Calculated properties

According to DFT-PBEsol, the 8-formula-unit perovskite SrHfO$_3$ cell containing 2 Na in place of Sr and 1 vacant O site (most stable configuration found, stress-free, Pm symmetry) (remark: not checked against measurements) has a lowest optical phonon frequency ω(Γ) for the 39-atom cell with no LO-TO correction of 56 cm⁻¹ and a maximum optical phonon frequency at Γ (39-atom cell, LO–TO splitting neglected) of 878 cm⁻¹.